Q: What does HSE give for Cl4 Cs2 Pd1 [P4/mmm]?
A: The formation energy per atom is -1.58 eV/atom.

Q: What does GGA-PBE give for Au1 Br2 Na1 [R-3m]?
A: The formation energy per atom is -0.83 eV/atom.

Task: estimate the HSEsol result for Ba1 Cu2 Se4 Ti1 [Pma2].
Answer: formation energy per atom -1.22 eV/atom

Task: estimate the r²SCAN+U+rVV10 result for O5 Sr4 V1 [R-3m].
Answer: formation energy per atom -2.82 eV/atom

Q: What does r²SCAN give for Ge6 Mg1 Ni6 [P6/mmm]?
A: The formation energy per atom is -0.21 eV/atom.

Task: estimate the GGA-PBE result for Cr1 P2 [Cmc2₁] (without spin polarization).
Answer: formation energy per atom -0.43 eV/atom

Q: What does r²SCAN give for Cu1 Ge4 Mn2 Nd2 [C222]?
A: The formation energy per atom is -0.53 eV/atom.

Q: What does r²SCAN+U+rVV10 give for ordered WI₁.₅Br₁.₅ [P-62m]?
A: The formation energy per atom is -0.42 eV/atom.

Q: What does r²SCAN+rVV10 give for CaAgN [Fddd]?
A: The formation energy per atom is -0.42 eV/atom.

Task: estimate the r²SCAN result for PbCrO3 [Fd-3m].
Answer: formation energy per atom -1.70 eV/atom

Q: What does GGA-PBE give for AgMnTeO6 [C2]?
A: The formation energy per atom is -0.97 eV/atom.

Task: estimate the r²SCAN result for Li1 Mn2 S1 Se2 [Cmc2₁].
Answer: formation energy per atom -0.96 eV/atom

Task: estimate the r²SCAN result for Li9Mn4Ge3O16 [R3].
Answer: formation energy per atom -2.09 eV/atom

Task: estimate the GGA-PBE result for Cl1 Cr1 S1 [P1].
Answer: formation energy per atom -0.90 eV/atom

Q: What does r²SCAN give for B1 Fe3 Mn1 [Pbcm]?
A: The formation energy per atom is -0.09 eV/atom.

Q: What does r²SCAN give for CaCuN [I4/mmm]?
A: The formation energy per atom is -0.65 eV/atom.